transition-state theory on HSE06-D3(BJ)//r2SCAN+rVV10 run on otherwise H-covered Ge(001)-2×1, reaction C2H4(g) → C2H4* (addition to dangling bonds; one C atom bonds to each site) at the two atoms of one dimer (bare Ge and bare Ge), 2.56 nm² cell (remark: r2SCAN+rVV10 missed its lab check on barriers) finished: log10(rate/s⁻¹) per free site from the gas at 1 Torr, 300 °C = 4.3, log10(rate/s⁻¹) per free site from the gas at 1 Torr, 400 °C = 4.0, log10(rate/s⁻¹) per free site from the gas at 1 Torr, 500 °C = 3.7, log10(k/s⁻¹) from the adsorbed state at 300 °C = 9.5, log10(k/s⁻¹) from the adsorbed state at 400 °C = 9.9, log10(k/s⁻¹) from the adsorbed state at 500 °C = 10.2